Crystal & Symmetry & System & Functional & Remark & Result \\
\hline
rhombohedral ordered Cd0.4Zn0.6Te & R3m, #160 & neutral Cd vacancy defect (site 1 of 2), 40-atom cell, from the pure elements & OFR2 & doubtful: it includes the strain energy of another functional's geometry & formation energy 2.5 eV \\
orthorhombic yttrium nickel silicide Y3Ni2Si2 & Immm, #71 & - & LDA & - & theoretical band gap 0.0 eV \\
trigonal strontium iron gallium oxide Sr3Fe2GaO9 & P-3m1, #164 & neutral Fe vacancy defect, 45-atom cell & PBEsol+DMFT & - & largest lasting moment of a d shell in the paramagnet 2.892 μB; largest instantaneous moment of a d shell 3.159 μB \\
monoclinic SnGeO3 & P21/c, #14 & Al at the Ge position, 1 in 8 & rVV10 & doubtful: the moment doesn't fit the electron count, so bands are partly filled on this k-mesh & net spin moment of the cell 0.667 μB; largest spin moment on one atom 0.069 μB \\